Computed values

Si2 W1 (space group I4/mmm) (C11b structure, uniaxial [100] tension superimposed on a constant hydrostatic tensile stress of 2 GPa, other stress components relaxed, stress and strain relative to the hydrostatic state) was studied in r2SCAN (remark: not checked against measurements; approximate; only a few wavevectors were tested), where its true stress at the first instability (by a soft phonon) equals 37.3 GPa and its engineering tensile strain at the first instability equals 13.4 %.
O2 Si1 (space group P3<sub>1</sub>21) (α-quartz polymorph, unconfined uniaxial compression parallel to [0001]) was studied in r2SCAN (remark: not checked against measurements; approximate; only a few wavevectors were tested), where its true stress at the first instability (an elastic one) equals 13.1 GPa and its engineering compressive strain at the first instability equals 12.1 %.
Within r2SCAN, Ga2O3 (space group C2/m) (β-gallia-type structure, axes b < c < a, β = 104°, in biaxial tension in (100), equal strains in the plane, free along its normal) (remark: not checked against measurements; approximate; only a few wavevectors were tested) is found to have a true stress at the first instability (an elastic one) of 13.9 GPa and an engineering biaxial strain at the first instability of 6.7 %.
Al (space group Fm-3m) (under a constant hydrostatic pressure of 4 GPa, in tension along [111], other stresses relaxed, stress and strain counted from the hydrostatic state) was studied in r2SCAN (remark: not checked against measurements; approximate; only a few wavevectors were tested), where its true stress at the first instability (by a soft phonon) equals 14.8 GPa and its engineering tensile strain at the first instability equals 17.1 %.
Within r2SCAN, Rh (space group Fm-3m) (under a constant hydrostatic tension of 2 GPa, in tension along [100], other stresses relaxed, stress and strain counted from the hydrostatic state) (remark: not checked against measurements; run without spin, though a magnetic state lies lower at the highest stress; approximate; only a few wavevectors were tested) is found to have a true stress at the first instability (by a soft phonon) of 26.8 GPa and an engineering tensile strain at the first instability of 10.6 %.
Within r2SCAN, Ca1 F2 (space group Fm-3m) (fluorite structure, uniaxial tension along [110], all other stress components relaxed) (remark: not checked against measurements; approximate; only a few wavevectors were tested) is found to have a true stress at the first instability (by a soft phonon) of 9.24 GPa and an engineering tensile strain at the first instability of 11.4 %.
Within r2SCAN, W (space group Im-3m) (compression ∥ [111], all other σ<sub>ij</sub> = 0) (remark: not checked against measurements; approximate; only a few wavevectors were tested) is found to have a true stress at the first instability (an elastic one) of 164.0 GPa and an engineering compressive strain at the first instability of 17.5 %.
Ir (space group Fm-3m) (under (111)[-1-12] shear, all other stress components relaxed) was studied in r2SCAN (remark: not checked against measurements; approximate; only a few wavevectors were tested), where its true stress at the first instability (by a soft phonon) equals 29.0 GPa and its engineering shear strain at the first instability equals 15.7 %.